Computed values

formula, space group, theory, remark, result
PdPt5Cu4, P4/mmm, r2SCAN, -, absorption cross section per unit volume of a small sphere in water from 400 to 700 nm 17 μm²/μm³; absorption cross section per unit volume of a small sphere in water from 700 to 1350 nm 3.2 μm²/μm³
La2Pt6P, C2/m, r2SCAN, -, lanthanum 5d occupation number per atom 2.1; occupied La 5d band center relative to the Fermi level -3.64 eV; lanthanum 4f occupation number per atom 0.2; occupied La 4f band center relative to the Fermi level -2.80 eV; platinum 5d occupation number per atom 8.9; occupied Pt 5d band center relative to the Fermi level -3.53 eV
CsTl2TeSe, P21/m, r2SCAN+rVV10, -, cesium 5p occupation number per atom 5.9; occupied Cs 5p band center relative to the Fermi level -9.16 eV; thallium 6s occupation number per atom 1.7; occupied Tl 6s band center relative to the Fermi level -5.47 eV; thallium 6p occupation number per atom 1.3; tellurium 5s occupation number per atom 1.8
ScMgIr2, P4/mmm, r2SCAN, -, CIELAB lightness 79; a* -2; b* value 5; CIELAB chroma 5
Sc2Rh5InB2, P4/mbm, r2SCAN, "metallic, and in good metals electrons carry most of the heat", "Pugh's ratio B/G 2.11; speed of longitudinal sound waves 6.05 km s⁻¹; transverse sound velocity 3.26 km s⁻¹; average sound speed v_avg 3.64 km s⁻¹; θ_Debye 451 K; κph,min 1.2 W/m·K"
Ag5Au6Sn, Immm, r2SCAN, -, absorptive part ε2 of the interband dielectric function averaged from 800 to 2500 nm 38
La8As3SeS4, R-3m, r2SCAN+rVV10, "metallic, and in good metals electrons carry most of the heat", "κe at 300 K (Wiedemann–Franz, r2SCAN) 27 W/m·K; Pugh's ratio B/G 1.77; speed of longitudinal sound waves 4.85 km s⁻¹; transverse sound velocity 2.75 km s⁻¹; average sound speed v_avg 3.06 km s⁻¹; θ_Debye 303 K; κph,min 0.64 W/m·K"
SrSc2Pt3, P4/mmm, r2SCAN, -, plasma frequency 5.78 eV; Fermi-surface rms average of vF 6.94 ×10⁵ m/s; electrical resistivity times electron MFP 10.8 ×10⁻¹⁶ Ω m²; smallest intraband plasma frequency 4.67 eV; maximum plasma frequency 6.26 eV; ρλ product along the best axis 9.74 ×10⁻¹⁶ Ω m²
SrNi2Te3O8Cl2, P21/c, HSE06, -, size of the largest magnetic moment inside any nickel atomic sphere 1.71 Bohr magnetons
LaMgAu2Ga2, P-3m1, r2SCAN, -, D(EF) 0.47 per eV per atom
CdGa4Sb4S, R3m, r2SCAN+SOC, -, spin splitting of the valence band 0.00 meV; conduction-electron spin splitting 1 meV; spin-splitting parameter α of the conduction band 0.29 eV Å
Rb2UBr6, P21/c, r2SCAN+U, -, elastic stiffness C11 12.0 GPa; elastic stiffness C12 6.3 GPa; elastic stiffness C13 7.4 GPa; elastic stiffness C22 6.6 GPa; elastic stiffness C23 7.0 GPa; elastic stiffness C33 13.4 GPa